Computed values

InScMnS3 in Cmcm was studied in r²SCAN, where its me*[100] equals 0.94 m_0, its electron effective mass me* along the c direction equals 1.4 m_0 and its electron effective mass along the b axis equals 2.0 m_0. Within r²SCAN+U shifted to the HSE06 gap, MnSrO4 in P2_1/c is found to have a theoretical absorption onset energy minus bandgap of 0.02 eV, an energy at which direct absorption first reaches 10 per micrometre of 2.07 eV, a coefficient of direct absorption for 589 nm light of 15 per μm and a limiting efficiency of a 0.5-micrometre-thick solar cell based on the direct absorption spectrum of 21.1 %. Within r²SCAN, RuBaSi in P4/nmm is found to have an unscreened Drude ħω_p of 1.85 eV, a minimum unscreened plasma energy over polarizations of 1.52 eV, a first (lowest) plasmon energy of 10.36 eV, an opaque-surface solar absorptance α_sol of 60 %, a visible transmittance T_vis at a film thickness of 10 nm of 47 % and a hyperbolic spectral bandwidth Δ(ħω) of 0.00 eV. Al(SeH)Se in Pm was studied in r²SCAN+rVV10, where its ⟨V_Bader⟩(Al) equals 6.3 Å³, its ⟨V_Bader⟩(H) equals 5.8 Å³ and its ⟨V_Bader⟩(Se) equals 37.8 Å³. La8As3Se4 in C2/m was studied in r²SCAN+rVV10, where its dNN(La–As) equals 3.01 Å and its dNN(La–Se) equals 3.02 Å. YHfSn in P4/nmm was studied in r²SCAN, where its spontaneous magnetization equals 0.011 T and its spin polarization at the Fermi level equals -14 %. C5H5CuN3O5 in Pnma was studied in HSE, where its max. abs. magnetic moment per Cu atom (within atomic spheres) equals 0.74 μB. Within r²SCAN+U, CrIn2Na3O6 in C2/m is found to have a volume per atom of 11.7 Å³ per atom. Within r²SCAN+U, MnPbLi2F6 in R3 is found to have an energy offset ΔE to the next same-spin valence band of 0.02 eV. Ti2Zr6Hf in P6/mmm was studied in r²SCAN, where its ΔEf equals 0.04 eV atom⁻¹. Within r²SCAN shifted to the HSE06 gap, CuCrHfS4 in Imma is found to have a theoretical absorption onset energy minus bandgap of 0.06 eV, an energy at which direct absorption first reaches 10 per micrometre of 2.13 eV, a coefficient of direct absorption for 589 nm light of 9.5 per μm and a limiting efficiency of a 0.5-micrometre-thick solar cell based on the direct absorption spectrum of 30.7 %. C10H6OS2 in P212121 was studied in r²SCAN+rVV10, where its formation energy relative to the convex hull equals 268 meV atom⁻¹, its cohesive energy Ec equals 5.24 eV atom⁻¹ and its mass per unit volume equals 1.56 g/cm3. Within r²SCAN, AuRh3Y2 in R-3m is found to have an ε2 at 3 eV excluding the intraband (Drude) term of 14 and an ε2 at 5 eV excluding the intraband (Drude) term of 6.8. PtNi4 in I4/m was studied in r²SCAN, where its EFG tensor eigenvalue Vzz for Ni equals 0.70 ×10²¹ V/m², its EFG asymmetry parameter η at the Ni site equals 0.01, its Ni quadrupolar coupling constant CQ (absolute value) equals 2.72 MHz and its frequency of the uppermost Ni NQR line equals 1.36 MHz. V4SiC2 in Cmcm was studied in r²SCAN, where its ε2 at 0.5 eV excluding the intraband (Drude) term equals 95, its ε2 at 0.75 eV excluding the intraband (Drude) term equals 50, its ε2 at 1 eV excluding the intraband (Drude) term equals 33, its ε2 at 1.25 eV excluding the intraband (Drude) term equals 36, its ε2 at 1.5 eV excluding the intraband (Drude) term equals 36 and its ε2 at 2 eV excluding the intraband (Drude) term equals 22. Ba3NpN4 in Pmn21 was studied in r²SCAN, where its magnitude of ms(Np) with SOC equals 0.92 μB.